a freestanding (011)-oriented HfO2 thin film 8 cation layers thick, cut from the ferroelectric orthorhombic Pca2_1 phase (polar c axis, bare surfaces) was studied in one-shot HSE06 on r²SCAN+rVV10 orbitals and geometries (remark: not checked against measurements; it may have no barrier to the lower form; only metastable; the k-mesh can miss a band edge), where its χ (bulk CBM, P⁺ surface) equals -0.20 eV and its bulk-referenced electron affinity (negative polarization face) equals 1.86 eV. a freestanding (111)-oriented Hf0.5Zr0.5O2 thin film 5 cation layers thick, cut from the ferroelectric orthorhombic Pca2_1 phase (polar direction c, Hf/Zr/Hf/Zr plane sequence, each surface loses 4 O and gains as many NH per 45 Å² cell) was studied in r²SCAN+rVV10 (remark: not checked against measurements; sensitive to the arrangement of H; the k-mesh can miss a band edge), where its bulk-referenced electron affinity (negative polarization face) equals 1.56 eV. a free-standing (110) film of 6 cation layers cut from rutile (P42/mnm) TiO2 (2×1 cell, bare, doped with 1 Ge for Ti per 38 Å² cell, dopants in the second cation layer) was studied in one-shot HSE06 on r²SCAN+rVV10 orbitals and geometries (remark: not checked against measurements; one-shot gaps come out too wide in this compound; the k-mesh can miss a band edge), where its electron affinity (E_vac − E_C), near-dopant face equals 4.59 eV, its EA (far face) equals 4.62 eV and its theoretical energy band gap (counting any surface states) equals 3.70 eV.